Simulation summary

1. polar orthorhombic (Pca21) Hf0.5Zr0.5O2 with La on 3.12% of the cation sites and Ta on 3.12% of the cation sites, stress-free, one quasi-random Hf15Zr15LaTaO64 cell, uniform polarization reversal through the tetragonal structure: DFT-LDA (remark: the same calculation in r2SCAN+rVV10 missed its lab check; real films switch at far lower fields) intrinsic coercive field from the path's steepest slope (forward) 13.1 MV/cm, intrinsic coercive field from the path's steepest slope (backward) 13.3 MV/cm
2. amorphous Si3N4 with 4.3 NH2 and 4.3 NH per nm², reaction [C5H7O2]* + HfCp(NMe2)3 → NMe2* + [C5H7O2]Hf(C5H5)(NMe2)2 (HfCp(NMe2)3 = (cyclopentadienyl)tris(dimethylamido)hafnium) at a full inhibitor layer of acetylacetone (enol) (bound by Hacac + NH2* → C5H7O2* + NH3; 3.4 per nm²), 1.16 nm² cell, gas at 10 Pa: transition-state theory on HSE06-D3(BJ)//r2SCAN+rVV10 (remark: not checked against measurements; a structure isn't fully relaxed; from a constrained structure, not a true saddle; its edge-sharing tetrahedra may be unusually reactive; one patch of a glass that a learned potential made; other bonds change too; the final products' energy is unknown; the slab has a lower form; with estimated vibrations) log10 of the net rate per site in s⁻¹, ignoring competing reactions (150 °C) -62.4, log10 of the net rate per site in s⁻¹, ignoring competing reactions (250 °C) -51.3, log10 of the net rate per site in s⁻¹, ignoring competing reactions (350 °C) -43.7
3. O-site F dopant in a-Ga2O3, on a fourfold-coordinated O site with Ga neighbors at 1.86, 1.94, 2.05 and 2.08 Å in the defect-free host: HSE (remark: a learned potential made the glass; not checked against measurements; one site in one model; the ion has left its site, so it's more like an interstitial near a neutral vacancy; a lower form of another sort isn't counted) transition level below conduction band (+1/-1) 0.01 eV
4. H⁻ formation from gas-phase RhH⁻ by Rh atom loss: ωB97M-V//ωB97X-D3(BJ) (remark: not checked against measurements; a ground state's spin is unsure; an atom's spin-orbit lowering may be too small) dissociation energy at 0 K 3.00 eV